1. HfTaPt6 (space group P6_3/mmc): PBEsol mass density 20.35 g cm⁻³, E_compound − E_competing phases 25 meV atom⁻¹, DOS at the Fermi level 0.39 per eV per atom
2. BaNi2Si2 (space group Cmcm): r2SCAN mass density 5.23 g cm⁻³, E_compound − E_competing phases -36 meV atom⁻¹, cohesive energy 4.73 eV/atom, DOS at the Fermi level 0.31 per eV per atom
3. La4Al3O10 (space group I4/mmm): PBEsol mass density 6.78 g cm⁻³, E_compound − E_competing phases 35 meV atom⁻¹, DOS at the Fermi level 0.15 per eV per atom
4. antiperovskite Fe4N: r2SCAN mass density 7.24 g cm⁻³, E_compound − E_competing phases 21 meV atom⁻¹, cohesive energy 4.75 eV/atom, DOS at the Fermi level 0.48 per eV per atom; vs experiment: density 7.21 g/cm³ (roaldite, γ')
5. TlUO3 (space group Pm-3m): r2SCAN mass density 10.04 g cm⁻³, E_compound − E_competing phases -59 meV atom⁻¹, cohesive energy 5.98 eV/atom
6. K2PtTe2 (space group Cmc21): r2SCAN+rVV10 mass density 5.38 g cm⁻³, E_compound − E_competing phases 18 meV atom⁻¹, cohesive energy 3.51 eV/atom
7. LiNi3AlO5 (space group C2/m): r2SCAN+U mass density 5.54 g cm⁻³, E_compound − E_competing phases 25 meV atom⁻¹
8. Mg6Ni16Ge7 (space group Fm-3m): r2SCAN mass density 7.08 g cm⁻³, E_compound − E_competing phases -36 meV atom⁻¹, cohesive energy 4.21 eV/atom, DOS at the Fermi level 0.65 per eV per atom
9. CuAlSeS (space group Cc): r2SCAN+rVV10 mass density 4.25 g cm⁻³, E_compound − E_competing phases 5 meV atom⁻¹, cohesive energy 4.26 eV/atom
10. Ba4Nb3O12 (space group P63mc): r2SCAN mass density 5.99 g cm⁻³, E_compound − E_competing phases 84 meV atom⁻¹, cohesive energy 6.28 eV/atom, DOS at the Fermi level 0.34 per eV per atom
11. LiCaMgSiN3 (space group C2/m): r2SCAN mass density 2.90 g cm⁻³, E_compound − E_competing phases 3 meV atom⁻¹, cohesive energy 4.69 eV/atom
12. Zr3ON (space group C2/m): r2SCAN mass density 6.98 g cm⁻³, cohesive energy 6.81 eV/atom, DOS at the Fermi level 0.429 per eV per atom
13. Sc5SiTe5 (space group C2/m): r2SCAN+rVV10 mass density 5.14 g cm⁻³, E_compound − E_competing phases 33 meV atom⁻¹, cohesive energy 4.80 eV/atom, DOS at the Fermi level 0.27 per eV per atom
14. Cu2ZnGeTe2Se2 (space group C2): r2SCAN+rVV10 mass density 5.86 g cm⁻³, E_compound − E_competing phases 37 meV atom⁻¹, cohesive energy 3.35 eV/atom
15. Fe5Ni2 (space group I4/mmm): r2SCAN mass density 8.17 g cm⁻³, E_compound − E_competing phases 35 meV atom⁻¹, cohesive energy 4.70 eV/atom, DOS at the Fermi level 0.64 per eV per atom
16. BiInTe2 (space group R-3m): HSE06 mass density 7.12 g cm⁻³, E_compound − E_competing phases 65 meV atom⁻¹